Y2ZnPbBi in P63/mmc, pair: Bi Pb; PET-MAD scaled to r²SCAN, in a cluster expansion on structures that the potential relaxed and DFT didn't; share of antisites at 1000 K by a learned potential's cluster expansion, scaled to DFT: 0.6 %; ordering energy by a learned potential's cluster expansion, scaled to DFT: 98 meV per atom
HfTi2N3Cl3 in Pmmn, pair: Hf Ti; PET-MAD, in a cluster expansion on structures that the potential relaxed and DFT didn't (remark: not scaled to DFT); share of antisites at 1000 K by a learned potential's cluster expansion, scaled to DFT: 66.7 %; ordering energy by a learned potential's cluster expansion, scaled to DFT: -4 meV per atom
BaSi3P2S4 in C2, pair: P S; PET-MAD scaled to r²SCAN+rVV10, in a cluster expansion on structures that the potential relaxed and DFT didn't; share of antisites at 1000 K by a learned potential's cluster expansion, scaled to DFT: 0.0 %; ordering energy by a learned potential's cluster expansion, scaled to DFT: 218 meV per atom